DFT results

Within DFT-r2SCAN, NiSi₂ (space group No. 225) is found to have a bulk modulus of 162 GPa.
LaNi₂P₂ (space group No. 139) was studied in DFT-r2SCAN, where its E_f equals -1.06 eV per atom.
CoAsS (space group No. 31) was studied in DFT-r2SCAN, where its density equals 6.25 g/cm^3, its ΔE vs. competing phases equals -65 meV atom⁻¹ and its atomization energy per atom equals 4.00 eV per atom. In experiments on CoAsS (cobaltite, Pca21), the density is 6.2 g/cm³.
Li3LaS3 (space group R-3) was studied in r2SCAN, harmonic, where its min ω_opt(Γ) (r2SCAN, < 0 if imaginary) equals 91 cm⁻¹, its ω_max(Γ) (r2SCAN, no LO-TO splitting) equals 404 cm⁻¹, its r2SCAN frequency of the softest cell-doubling mode (imaginary shown as negative) equals 58 cm⁻¹, its r²SCAN minimum phonon frequency (negative if imaginary, otherwise set to 0) equals 0 cm⁻¹, its highest phonon frequency calculated with r2SCAN equals 450 cm⁻¹ and its average phonon frequency (r2SCAN) equals 238 cm⁻¹.